Calculated properties

r2SCAN+U+rVV10 gives CsMoH2Br8 (P-1) an E above hull of 66 meV per atom and a crystallographic density Dx of 4.25 g/cm3.
DFT-r2SCAN gives a random mixed crystal of Cu₀.₁₂₅Mg₀.₈₇₅O (#225) a mean abs. μ_spin in Cu spheres of 0.66 μ_B.
DFT-r2SCAN gives a neutral lutetium vacancy in lutetium pyrosilicate (#96) (Lu-rich growth conditions) an unrelaxed formation energy E_f of 16.56 eV and a net magnetic moment change Δμ of 1 μ_B.
DFT-r2SCAN gives a (112) slab of Ba₂Nd₂Cu₂Ti₂O₁₁ (#123) (Cu termination above O (out of TiO₂), a half layer of Ba₂O₂, 2 O, TiO (out of TiO₂) and Nd₂O) a vacuum work function of 4.10 eV.
DFT-r2SCAN predicts that the (10-10) surface of Sr4Zn3F14 (P-62m) (ending in Zn over 2 F, from the bulk band edges) has a VBM depth below vacuum of 7.48 eV.
r2SCAN with HSE06 band edges predicts that interstitial hydrogen in BaLa₂PtO₅ (#127) has a (+/-) transition level above the valence band of 2.49 eV and a (+/-) transition level below the conduction band of 1.18 eV.
DFT-r2SCAN predicts that a (010) slab of Dy₃Fe₂Si₃ (#63) (2 Dy termination above 2 Si) has an out-of-plane displacement of outer dysprosium atoms (positive away from the slab centre) of -0.14 Å.
DFT-HSE06 gives tin replacing bismuth in kyawthuite (bismuth antimonate) (#15) a (+/0) donor level above the valence band of 1.53 eV, a (+/0) donor level below the conduction band of 2.77 eV, a (0/-) acceptor level above the valence band of 2.31 eV and a (0/-) acceptor level below the conduction band of 1.99 eV.
r2SCAN with HSE06 band edges predicts that a silicon vacancy in CuInSiS₄ (#82) (remark: further charges may be stable) has a (2+/+) double donor level above the valence band of 0.23 eV, a (2+/+) double donor level below the conduction band of 2.49 eV, a (+/0) donor level above the valence band of 0.64 eV, a (+/0) donor level below the conduction band of 2.08 eV, a (0/2-) transition level above the valence band of 1.82 eV and a (0/2-) transition level below the conduction band of 0.90 eV.
r2SCAN+rVV10 predicts that a random mixed crystal of Pb₀.₃₆₁Cd₀.₆₃₉Se (#186) (remark: The cell didn't keep the structure that is given, since its atoms moved up to 1.8 Å from their sites, so its values are those of a distorted form) has an average volume per atom of 29.7 Å³/atom.
r2SCAN+rVV10 gives a neutral P vacancy in Nb2PS10 (P21212) (P-rich) (remark: ends as S on P's site beside a vacancy of S) a defect formation enthalpy ΔHf of 2.35 eV.
r2SCAN with HSE06 band edges gives chlorine replacing oxygen in Ga₄SiO₈ (#12) (site multiplicity 4, Wyckoff letter i, coordinates 0.35, 0, 0.54) an emission bandwidth at 300 K for hole capture by a center of charge 0 of 0.71 eV.
DFT-HSE06 gives N on Ge's site in Ge3Si13 (P1) (site 1a at 0 0 0) a (+/0) donor level above the valence band of 0.15 eV, a (+/0) donor level below the conduction band of 0.95 eV, a (0/-) acceptor level above the valence band of 0.85 eV and a (0/-) acceptor level below the conduction band of 0.25 eV.
r2SCAN+rVV10 predicts that BiInCl6 (C2) has an exfoliation energy (E_exf) of 10.3 meV/Å^2, a per-atom exfoliation energy of 50 meV per atom and a monolayer ionization energy of 7.97 eV.
r2SCAN with HSE06 band edges gives chromium replacing indium in InAlP₂ (#115) a (+/0) donor level above the valence band of 0.51 eV, a (+/0) donor level below the conduction band of 1.76 eV, a (0/-) acceptor level above the valence band of 1.27 eV, a (0/-) acceptor level below the conduction band of 1.00 eV, a (-/2-) double acceptor level above the valence band of 2.11 eV and a (-/2-) double acceptor level below the conduction band of 0.16 eV.
DFT-r2SCAN gives a (101) slab of CaMg₄Ag (#51) (a half layer of Mg termination above Ca) a surface energy of 0.77 J/m2.
DD-RSH-CAM predicts that O vacancy in coesite (SiO2) (C2/c) (site 8f at 0.23 0.35 0.67) (remark: further charges may be stable) has a (2+/0) transition level above the valence band of 5.40 eV and a (2+/0) transition level below the conduction band of 5.11 eV.
r2SCAN+U predicts that molybdenum sesquioxide (#167) has an average volume per atom of 12.0 Å³/atom.
DFT-HSE06 gives an oxygen–chlorine defect pair (Oᵢ–Cl_O) in monoclinic zirconium dioxide (#14) a pair binding energy for EF at midgap (positive if bound) of 0.98 eV and a pair binding energy for EF at the CBM (positive if bound) of 0.63 eV.
DFT-r2SCAN gives AgAu₂F₈ (#14) an E above hull of 0.0 meV per atom, an atomisation energy per atom of 2.76 eV per atom, a crystallographic density Dx of 6.84 g/cm3 and an energy of formation including the spin-orbit interaction of -1.265 eV per atom.
DFT-HSE06 gives a (221̄) slab of monoclinic potassium holmium tungstate (O termination above KWO, from the bulk band edges) (remark: 4f levels left out) a VBM depth below vacuum of 7.93 eV.
DFT-HSE06 predicts that the (010) surface of BaMnP2O7 (P21/c) (ending in P over O, from the bulk band edges) has a VBM depth below vacuum of 6.26 eV.
DFT-HSE06 predicts that a (110) slab of Cd₃ZnO₄ (#31) (Cd termination above O and Cd, from the bulk band edges) has a VBM depth below vacuum of 6.31 eV.
r2SCAN with HSE06 band edges predicts that holmium replacing zinc in Zn₂Si₂AsP₃ (#5) (under the most favorable growth conditions for the defect) has a defect formation energy E^f for a mid-gap Fermi level of 2.47 eV.